{"compound": "orthorhombic Sb2Se3", "space_group": "Pnma", "system": "chlorine interstitial (Cl_i)", "method": "r²SCAN+rVV10", "remark": "the guest may have taken a host atom's site", "d_min(Cl–Sb), q = +3 [Å]": 2.58, "d_min(Cl–Sb), q = +1 [Å]": 2.59}